Simulation summary

[r²SCAN+SOC] CuC₂N₂Se₂, two-dimensional crystal (remark: doubtful: it includes the strain energy of another functional's geometry): ΔHf = 0.36 eV atom⁻¹
[GGA-PBEsol] MnPtSb (#215): ΔHf = -0.07 eV atom⁻¹
[GGA-PBEsol] AlTaO4 (I-4m2): ΔHf = -2.96 eV atom⁻¹
[r2SCAN meta-GGA] BaPbRu2O6 (Imm2) (remark: doubtful: it includes the strain energy of another functional's geometry): ΔHf = -1.55 eV atom⁻¹
[GGA-PBE] orthorhombic BiFeO₃: ΔHf = -1.17 eV atom⁻¹
[r²SCAN+D3(BJ)] MoReS4 (C2/m): ΔHf = -0.74 eV atom⁻¹
[MACE-MPA-0 (machine-learned potential)] Al₃Ge₂ (#127): ΔHf = 0.16 eV atom⁻¹
[MACE-MPA-0 (machine-learned potential)] Tl₂PdCl₄ (#123): ΔHf = -0.95 eV atom⁻¹
[GGA-PBEsol] InSc₂N₃ (#71) (remark: doubtful: it includes the strain energy of another functional's geometry): ΔHf = -1.31 eV atom⁻¹
[GGA-PBE] LiV₂O₄ (#10): ΔHf = -2.28 eV atom⁻¹
[GGA-PBEsol] CuSbSe₂ (#166): ΔHf = -0.13 eV atom⁻¹; vs observed: CuSbSe2 (Pnma): formation enthalpy -98.5 kJ/mol (298 K, EMF)
[DFT-LDA] ordered Cs₀.₅Na₀.₅H (#166) (remark: doubtful: it includes the strain energy of another functional's geometry): ΔHf = -0.22 eV atom⁻¹
[MACE-MPA-0 (machine-learned potential)] InBPBi (#25) (remark: doubtful: it relaxed to a cell whose proportions differ from the given one's by over 8%): ΔHf = 0.14 eV atom⁻¹
[GGA-PBEsol] Sn₂BiNbO₆ (#123) (remark: doubtful: it includes the strain energy of another functional's geometry): ΔHf = -1.37 eV atom⁻¹
[PET-OMat-S (machine-learned potential)] Tl₂VCS (#187): ΔHf = 0.29 eV atom⁻¹
[GGA-PBE] LaGa2Al2 (I4/mmm): ΔHf = -0.49 eV atom⁻¹
[GGA-PBE] Ba₂FeNbO₆ (#123) (remark: doubtful: it includes the strain energy of another functional's geometry): ΔHf = -2.60 eV atom⁻¹
[SevenNet-l3i5 (machine-learned potential)] Sc₃TiAl₂O₉ (#123): ΔHf = -2.81 eV atom⁻¹
[SevenNet-0 (machine-learned potential)] SnBi2Te4 (R-3m) (remark: doubtful: it includes the strain energy of another functional's geometry): ΔHf = -0.29 eV atom⁻¹; vs observed: formation enthalpy -170.5 kJ/mol (298 K, EMF)
[PBE+D3(BJ)] TaMoS₄ (#187): ΔHf = -1.07 eV atom⁻¹
[rSCAN] RhCo (#221) (remark: doubtful: it includes the strain energy of another functional's geometry): ΔHf = 0.00 eV atom⁻¹
[LAK] ordered Zr₀.₂₅Ti₀.₇₅Si (#6): ΔHf = -0.74 eV atom⁻¹
[PBE+D3(BJ)] Al₂B₄N₅Sb (#156): ΔHf = -0.47 eV atom⁻¹
[r2SCAN meta-GGA] CsOs₂S₆ (#227) (remark: doubtful: it includes the strain energy of another functional's geometry): ΔHf = -0.17 eV atom⁻¹
[GGA-PBE] ScLaBiAlO₆ (#146) (remark: doubtful: it includes the strain energy of another functional's geometry): ΔHf = -2.69 eV atom⁻¹
[r2SCAN meta-GGA] Mg3GeO4 (Cm) (remark: doubtful: it includes the strain energy of another functional's geometry): ΔHf = -2.41 eV atom⁻¹
[DFT-LDA] ordered Ta₀.₅Nb₀.₅C (#174) (remark: doubtful: it includes the strain energy of another functional's geometry): ΔHf = -0.15 eV atom⁻¹
[GGA-PBE] Tl₂Cd₂CuO₆ (#139): ΔHf = -0.57 eV atom⁻¹
[DFT-LDA] CsRbLu2Se4 (P1) (remark: doubtful: it includes the strain energy of another functional's geometry): ΔHf = -1.68 eV atom⁻¹
[SevenNet-0 (machine-learned potential)] Ba₂TiNbO₆ (#123): ΔHf = -2.97 eV atom⁻¹
[GGA-PBE] Pt4SiGe5 (Imm2): ΔHf = -0.01 eV atom⁻¹
[GGA-PBEsol] Ga3Al3As2Sb4 (Cm): ΔHf = -0.16 eV atom⁻¹